DFT results

According to r²SCAN, a neutral Al-on-In antisite (next to 4 Sb) in In3Al3P2Sb4 [P1] (24-atom cell) has a mean outward shift of the defect site's first shell of neighbours of -0.112 Å and a largest shift of a host atom of 0.128 Å.

At the TASK level, a Nb_Sn center in chalcopyrite ZnSnP2 (1/8 substitution) shows a net spin moment of the cell of 1 μB and a largest spin moment on one atom of 0.742 μB.